DFT results

| crystal | space group | case | functional | volume per atom [A^3/atom] |
|---|---|---|---|---|
| trigonal chromium ruthenium niobium nitride CrRu$_{4}$NbN$_{6}$ | P-3m1 | - | PET-OMat-S (machine-learned potential) | 9.8 |
| CaHfPt2 | Amm2 | - | PET-OMAD-S (machine-learned potential) | 19.5 |
| rhombohedral Zn$_{8}$Se$_{7}$Te | R3m | under uniaxial strain of -1.5% in the [0001] direction | PET-OMat-S (machine-learned potential) | 24.2 |
| Ti2MnFe | P4/mmm | - | RPBE | 13.4 |
| ZrTa3C4 | R-3m | - | GGA-PBEsol | 11.3 |
| monoclinic In$_{4}$SeS$_{3}$ | Pm | - | DFT-LDA | 22.9 |
| InGa3Sb4 | P-4m2 | P-4m2 order | r²SCAN | 30.4 |
| trigonal scandium lutetium gallium oxide ScLuGa$_{2}$O$_{6}$ | P-3m1 | at a pressure of 5 GPa | GGA-PBEsol | 11.1 |